Calculated properties

When Li on Zn's site next to interstitial F in InGaZnO4 (P2/m) (an ordered alloy) is calculated with HSE (remark: Li_Zn–F_i can rearrange into a lower defect; F_i can rearrange into a lower defect), the binding energy E_b for E_F = E_v + E_g/2 (energy released on pairing) is -0.29 eV and the binding energy E_b for n-type limit, E_F = E_c (energy released on pairing) is -0.30 eV.
We ran HSE on a vacancy–F defect pair (V_Ge–F_i) in germanium and found that its binding energy E_b for p-type limit, E_F = E_v (energy released on pairing) is 1.71 eV, its binding energy E_b for E_F = E_v + E_g/2 (energy released on pairing) is 1.34 eV, its binding energy E_b for n-type limit, E_F = E_c (energy released on pairing) is 0.61 eV and its binding energy E_b for neutral pair from neutral constituents (energy released on pairing) is 1.90 eV.